Calculated properties

Calculations on the reaction Si-Si + H2 → Si-H + H-Si of one molecule with one Si-Si bond in amorphous hydrogenated silicon-rich nitride (SiN:H) with 13 atomic percent hydrogen (simulation cell Si₅₂N₅₆H₁₆) (at one 2.37 Å bond picked for a low product, with the attacked Si bonded to 3 N and 1 Si, and the leaving Si to 3 N and 1 Si at angles of 98°, 98° and 117° to the bond, in the product) with r2SCAN+rVV10 (remark: the glass is a bond-switching model) yield a distance from the attacked Si to the leaving Si of 3.49 Å, a distance from the attacked Si to the molecule's attacking H of 1.46 Å, a distance from the molecule's attacking H to the transferred H of 3.52 Å and a distance from the leaving Si to the transferred H of 1.47 Å.
With r2SCAN+rVV10, we obtain for the reaction Si-Si + H2S → Si-SH + H-Si of one molecule with one Si-Si bond in hydrogenated amorphous silicon carbide (a-SiC:H, 42 at.% H, Si₄₀C₄₄H₆₀ cell) (at one 2.4 Å bond picked for a low transition state, with the attacked Si bonded to 3 C and 1 Si, and the leaving Si to 3 C and 1 Si at angles of 96°, 101° and 118° to the bond, in the product) (remark: the glass is a bond-switching model; other bonds change too) a distance from the attacked Si to the leaving Si of 3.13 Å, a distance from the attacked Si to the molecule's S of 2.31 Å, a distance from the molecule's S to the transferred H of 2.51 Å and a distance from the leaving Si to the transferred H of 1.51 Å.
Calculations on the reaction Si-Si + HCl → Si-Cl + H-Si of one molecule with one Si-Si bond in SiOₓ (amorphous, x = 1.5, cell formula Si₄₄O₆₆) (at one 2.3 Å bond picked for a low transition state, with the attacked Si bonded to 2 O and 2 Si, and the leaving Si to 3 O and 1 Si at angles of 107°, 108° and 116° to the bond, with the molecule beside it, before it reacts) with r2SCAN+rVV10 (remark: the glass is a bond-switching model) yield a distance from the attacked Si to the leaving Si of 2.30 Å, a distance from the attacked Si to the molecule's Cl of 3.51 Å, a distance from the molecule's Cl to the transferred H of 1.30 Å and a distance from the leaving Si to the transferred H of 3.98 Å.